DFT results

crystal & case & functional & remark & result \\
\hline
Cl_O in low-density a-InGaZnO4 (5.24 g/cm³) & EF = E_CBM, μ referenced to ½Cl2 and ½O2 & hybrid DFT (HSE06) & a learned potential made the glass; not checked against measurements & standard deviation over sites of the formation energy (charge +1) 0.34 eV \\
H at an interstitial site in amorphous In-Zn oxide (In:Zn = 5:1 at. ratio) & EF at the CBM, referenced to ½H2 & DFT (r2SCAN) & a learned potential made the glass; not checked against measurements & standard deviation over sites of the formation energy (charge +1) 0.23 eV; standard deviation over sites of the formation energy (charge -1, counting only the hydride at -1) 0.37 eV \\
N_O in amorphous Ga-Zn oxide (Ga:Zn = 1:5) & EF = E_CBM, μ referenced to ½N2 and ½O2 & HISS & a learned potential made the glass; not checked against measurements, and a related check on crystals missed; a single hole may be bound too weakly & standard deviation over sites of the formation energy (charge 0) 0.20 eV \\
O vacancy occupied by a single H atom in amorphous In-Ga-Zn-O (In:Ga:Zn = 1:3:6) & EF = E_CBM, μ referenced to ½O2 and ½H2 & DFT (r2SCAN) & a learned potential made the glass; not checked against measurements & standard deviation over sites of the formation energy (charge +1) 0.33 eV \\